DFT results

At the PBEsol with the coupling to phonons level, SrGeH [Cmcm] shows an electronic specific heat coefficient γ of 2.74 mJ/(mol K²).
At the PBEsol with the coupling to phonons level, Pd₂AuH₂ [I4/mmm] shows an electronic specific heat coefficient γ of 4.52 mJ/(mol K²).
At the PBEsol with the coupling to phonons level, SnTa2Se4 [R-3m] shows an electronic specific heat coefficient γ of 20.43 mJ/(mol K²).
According to PBEsol with the coupling to phonons, PdHgCd₂ [I4/mmm] has an electronic specific heat coefficient γ of 3.78 mJ/(mol K²).
According to PBEsol with the coupling to phonons, TiMo [Pm-3m] has an electronic specific heat coefficient γ of 23.50 mJ/(mol K²).
At the PBEsol with the coupling to phonons level, LaCl [P6₃/mmc] shows an electronic specific heat coefficient γ of 2.91 mJ/(mol K²).
At the PBEsol with the coupling to phonons level, Tc2Pt [R-3m] shows an electronic specific heat coefficient γ of 6.71 mJ/(mol K²).
According to PBEsol with the coupling to phonons, PaGe [Fm-3m] has an electronic specific heat coefficient γ of 7.84 mJ/(mol K²).
At the PBEsol with the coupling to phonons level, LaTh₂ [R3̄m] shows an electronic specific heat coefficient γ of 15.04 mJ/(mol K²).
At the PBEsol with the coupling to phonons level, Ti3AlH [Pm-3m] shows an electronic specific heat coefficient γ of 17.12 mJ/(mol K²).
According to PBEsol with the coupling to phonons, AuBe5-type ZrCu₅ has an electronic specific heat coefficient γ of 14.28 mJ/(mol K²).
According to PBEsol with the coupling to phonons, Nb₂CP MAX phase has an electronic specific heat coefficient γ of 4.32 mJ/(mol K²).
According to PBEsol with the coupling to phonons, CoCu₂Be₂ [I4/mmm] has an electronic specific heat coefficient γ of 3.12 mJ/(mol K²).
According to PBEsol with the coupling to phonons, RuOsSi₂ [Fm3̄m] has an electronic specific heat coefficient γ of 1.49 mJ/(mol K²).
At the PBEsol with the coupling to phonons level, Ti₃O [P3̄1m] shows an electronic specific heat coefficient γ of 10.73 mJ/(mol K²).
According to PBEsol with the coupling to phonons, Li₄TiAl₂ [I4/mmm] has an electronic specific heat coefficient γ of 11.21 mJ/(mol K²).